c-Si, substitutional zinc, charge 0, spin 1, about C3v symmetry, nucleus: Si with 1 Zn at 2.34 Å and 3 Si at 2.34 Å, 2.34 Å from the atom with the most spin
functional: DFT-HSE06
remark: the ground state is unsure; sensitive to the k-mesh; rough, as it's sensitive to the k-mesh; the isotropic part lacks core polarization
smallest-magnitude principal value of the ²⁹Si hyperfine tensor: 10.4 MHz
²⁹Si A-tensor principal component of second-largest magnitude: 10.4 MHz
²⁹Si principal hyperfine coupling constant of largest magnitude: 12.5 MHz